formula, system, functional, remark, initial-state Zn 1s binding-energy shift (relative to its element's mean in the defect-free film) [eV], initial-state Zn 1s binding-energy shift (relative to the same atom without the defect) [eV]
"amorphous mixed oxide of indium, gallium and zinc in the atomic proportions 4:2:3", "Zn atom (bonded to 4 O; 4.00 Å from the defect) at an O vacancy with one H 3.5 Å away (charge -1; as H on metal; the missing O was bonded to 3 In and 1 Zn; the metals nearest to the vacant site are In at 1.9 Å, In at 2.2 Å, In at 2.2 Å, In at 2.4 Å and Zn at 2.9 Å)", r²SCAN, "not checked against measurements; a learned potential made the glass; it may ionize in a larger cell; metals trap two of the electrons, and in HSE06 such forms are almost never as stable as charge +1; without the cell's charged background, about 0.2 eV higher per unit of positive charge; with the core hole its sign may differ", -0.13, -0.06
amorphous In-Zn-O with In:Zn = 5:1, "Zn atom (bonded to 4 O; 2.74 Å from the defect) at an O vacancy holding two H (charge +2; as one H on metal and a hydroxyl; the missing O was bonded to 2 In and 1 Zn; nearest metals Zn at 1.9 Å, In at 2.3 Å, In at 2.5 Å, Zn at 2.7 Å and In at 3.4 Å)", r²SCAN, "not checked against measurements; a learned potential made the glass; without the cell's charged background, about 0.2 eV higher per unit of positive charge; with the core hole its sign may differ", -0.18, -0.07
amorphous In-Zn-O with In:Zn = 1:1, "Zn atom (neighbours O at 1.95, 2.02 and 2.02 Å; H at 1.60 Å; nearest metal Zn at 2.77 Å; 1.6 Å from the defect) at an O vacancy holding one H (charge +1; as H on metal; the missing O was bonded to 1 In and 2 Zn; nearest metals Zn at 1.8 Å, Zn at 1.9 Å, In at 2.4 Å, In at 3.4 Å and Zn at 3.5 Å)", r²SCAN, "not checked against measurements; a learned potential made the glass; without the cell's charged background, about 0.2 eV higher per unit of positive charge; with the core hole its sign may differ", 0.77, 1.01
amorphous In-Zn oxide (In:Zn = 1:5), "Zn atom (with a share of the trapped electrons; neighbours O at 1.96, 2.03 and 2.24 Å; nearest metal Zn at 2.52 Å; 1.94 Å from the defect) at an O vacancy holding one H (charge -1; as H on metal; the missing O was bonded to 1 In and 3 Zn; nearest metals Zn at 1.7 Å, Zn at 1.9 Å, In at 2.1 Å, Zn at 2.6 Å and Zn at 2.9 Å)", r²SCAN, "not checked against measurements; a learned potential made the glass; it may ionize in a larger cell; metals trap two of the electrons, and in HSE06 such forms are almost never as stable as charge +1; without the cell's charged background, about 0.2 eV higher per unit of positive charge; with the core hole its sign may differ", 0.41, 0.35
amorphous Ga-Zn-O with Ga:Zn = 1:2, "Zn atom (bonded to 4 O; 3.54 Å from the defect) at interstitial H (charge -1; as H on metal; nearest metals Zn at 1.6 Å, Zn at 1.6 Å, Ga at 3.0 Å, Zn at 3.5 Å and Zn at 3.6 Å)", r²SCAN, "not checked against measurements; a learned potential made the glass; usually not the lowest form at this charge; includes a lasting rearrangement of the glass; without the cell's charged background, about 0.2 eV higher per unit of positive charge; with the core hole its sign may differ", 0.38, 0.06
amorphous In-Zn oxide (In:Zn = 1:3), "Zn atom (bonded to 4 O; 3.92 Å from the defect) at an O vacancy with one H 2.1 Å away (charge -1; as H on metal; the missing O was bonded to 2 In and 2 Zn; the metals nearest to the vacant site are Zn at 1.7 Å, In at 2.0 Å, Zn at 2.3 Å, In at 2.6 Å and Zn at 2.6 Å)", r²SCAN, "not checked against measurements; a learned potential made the glass; it may ionize in a larger cell; metals trap two of the electrons, and in HSE06 such forms are almost never as stable as charge +1; without the cell's charged background, about 0.2 eV higher per unit of positive charge; with the core hole its sign may differ", -0.24, -0.04
"amorphous mixed oxide of indium, gallium and zinc in the atomic proportions 1:1:2", "Zn atom (bonded to 4 O; 3.62 Å from the defect) at interstitial H (charge -1; as a hydroxyl; nearest metals Zn at 2.5 Å, Zn at 2.5 Å, Zn at 2.7 Å, Ga at 2.8 Å and In at 3.1 Å)", r²SCAN, "not checked against measurements; a learned potential made the glass; it may ionize in a larger cell; metals trap two of the electrons, and in HSE06 such forms are almost never as stable as charge +1; includes a lasting rearrangement of the glass; without the cell's charged background, about 0.2 eV higher per unit of positive charge; with the core hole its sign may differ", 0.07, 0.09
amorphous In-Ga-Zn oxide (In:Ga:Zn = 2:1:3), "Zn atom (bonded to 4 O; 3.48 Å from the defect) at an O vacancy (charge +2; the missing O was bonded to 2 In and 2 Zn; nearest metals In at 2.4 Å, In at 2.4 Å, Zn at 2.6 Å, Zn at 3.4 Å and Zn at 3.5 Å)", r²SCAN, "not checked against measurements; a learned potential made the glass; without the cell's charged background, about 0.2 eV higher per unit of positive charge; with the core hole its sign may differ", 0.16, 0.23
amorphous InGaZnO4 (cooled at 3 K/ps), "Zn atom (bonded to 4 O; 2.37 Å from the defect) at interstitial H (charge -1; as a hydroxyl; nearest metals Ga at 2.3 Å, Zn at 2.4 Å, Zn at 2.5 Å, Zn at 2.6 Å and In at 2.6 Å)", r²SCAN, "not checked against measurements; a learned potential made the glass; it may ionize in a larger cell; metals trap two of the electrons, and in HSE06 such forms are almost never as stable as charge +1; without the cell's charged background, about 0.2 eV higher per unit of positive charge; with the core hole its sign may differ", -0.21, 0.14
"amorphous mixed oxide of indium, gallium and zinc in the atomic proportions 1:3:6", "Zn atom (bonded to 4 O; to 3 O without the defect; 2.56 Å from the defect) at interstitial H (charge -1; as a hydroxyl; nearest metals Zn at 2.6 Å, Zn at 2.6 Å, Zn at 2.6 Å, Ga at 2.7 Å and Zn at 2.7 Å)", r²SCAN, "not checked against measurements; a learned potential made the glass; metals trap two of the electrons, and in HSE06 such forms are almost never as stable as charge +1; includes a lasting rearrangement of the glass; without the cell's charged background, about 0.2 eV higher per unit of positive charge; with the core hole its sign may differ", -0.40, -0.69
amorphous Ga-Zn-O with Ga:Zn = 1:5, "Zn atom (bonded to 4 O; 3.48 Å from the defect) at interstitial H (charge -1; as H on metal; nearest metals Zn at 1.6 Å, Zn at 1.7 Å, Zn at 3.1 Å, Zn at 3.5 Å and Ga at 3.5 Å)", r²SCAN, "not checked against measurements; a learned potential made the glass; usually not the lowest form at this charge; includes a lasting rearrangement of the glass; without the cell's charged background, about 0.2 eV higher per unit of positive charge; with the core hole its sign may differ", 0.20, -0.12
amorphous In-Zn-O with In:Zn = 2:1, "Zn atom (bonded to 5 O; to 4 O without the defect; 3.13 Å from the defect) at interstitial H (charge -1; as a hydroxyl; nearest metals Zn at 2.4 Å, Zn at 2.6 Å, In at 2.7 Å, In at 2.8 Å and In at 2.8 Å)", r²SCAN, "not checked against measurements; a learned potential made the glass; it may ionize in a larger cell; metals trap two of the electrons, and in HSE06 such forms are almost never as stable as charge +1; without the cell's charged background, about 0.2 eV higher per unit of positive charge; with the core hole its sign may differ", 0.03, -0.50